DFT results

hexagonal potassium zinc sulfide K₆ZnS₄ (No. 186), +0.75% uniaxial deformation along [112̄0] by r2SCAN meta-GGA → me* 0.41 m0
monoclinic Ge₅HfN₈ (No. 6) by vdW-DF-C09 → me* 0.24 m0